Calculated properties

Crystal	System	Theory	Remark	EA [eV]
ZrNCl	two-dimensional (2D) nanosheet	HSE06@PBE	-	3.96
TlI	sheet	DFT (LDA)	-	2.84
SnPt2S2Te3Se	sheet	DFT (r2SCAN)	doubtful	4.19
Bi2Te2Se	two-dimensional (2D) nanosheet, under an in-plane biaxial strain of +2.4%	DFT-PBEsol	-	4.96
ordered Sb2S1.5Te1.5	two-dimensional (2D) nanosheet, under an in-plane biaxial strain of +0.5%	DFT-PBE	doubtful	5.07
GaSBr	two-dimensional (2D) nanosheet, keeping the CrSBr lattice	DFT-PBEsol	-	4.76
CoCl2	two-dimensional (2D) nanosheet, under an in-plane biaxial strain of +3.6%	RPBE	-	5.81
Sb3GaSe4Te2	two-dimensional (2D) nanosheet	HSE06@PBE	doubtful	4.54
ordered W0.5Mo0.5O3	two-dimensional (2D) nanosheet	DFT (r2SCAN)	doubtful	6.99
PbSe	sheet	DFT-PBEsol	-	3.27
ScGe2SbS5	two-dimensional (2D) nanosheet	TPSS	doubtful	5.59
WTe2	two-dimensional (2D) nanosheet, under an in-plane biaxial strain of +2%	DFT-PBE	-	3.38
VSe2	two-dimensional (2D) nanosheet	rSCAN	-	5.31
HfSnSeS3	two-dimensional (2D) nanosheet, uniaxial strain of +2% parallel to the shortest primitive vector, no Poisson relaxation	DFT-PBEsol	-	6.24
AsI3	two-dimensional (2D) nanosheet	DFT (r2SCAN)	-	4.00
LiBr	two-dimensional (2D) nanosheet, under an in-plane biaxial strain of +1.6%	PBE+D4	-	1.94
SnS2	two-dimensional (2D) nanosheet, under an in-plane biaxial strain of +3%	DFT-PBEsol	-	5.39
ZrSe2	two-dimensional (2D) nanosheet	DFT-PBEsol	-	5.19
In2SbAsSe3Te3	two-dimensional (2D) nanosheet	HSEsol	-	4.96
GeSb2S2Te2	two-dimensional (2D) nanosheet, under an in-plane biaxial strain of +1.6%	rVV10	doubtful	5.73
HfS2	two-dimensional (2D) nanosheet, in-plane uniaxial ε = +3%, ⊥ shortest lattice translation	hybrid DFT (HSE06)	-	4.86
Sb2SeTe2	two-dimensional (2D) nanosheet	DFT-PBE	-	4.02
NiO2	two-dimensional (2D) nanosheet, under an in-plane biaxial strain of +3%	WC	-	6.93
In3Se2S	two-dimensional (2D) nanosheet, under an in-plane biaxial strain of +1.5%	DFT-PBEsol	doubtful	4.66
SnSe2	two-dimensional (2D) nanosheet, keeping the PtSe2 lattice	hybrid DFT (HSE06)	-	4.86
BiSbSeTe2	two-dimensional (2D) nanosheet	DFT (r2SCAN)	-	4.46
SnS	sheet	hybrid DFT (HSE06)	doubtful	4.13
ZrS2	two-dimensional (2D) nanosheet	DFT-PBE	-	5.33
ordered W0.5Mo0.5S2	two-dimensional (2D) nanosheet	HSE06@PBE	-	3.74
GeO	two-dimensional (2D) nanosheet	DFT-PBE	-	3.05
WSSe	two-dimensional (2D) nanosheet	DFT-PBEsol	doubtful	3.29
ordered GeS0.5Se0.5	two-dimensional (2D) nanosheet	DFT (r2SCAN)	-	3.28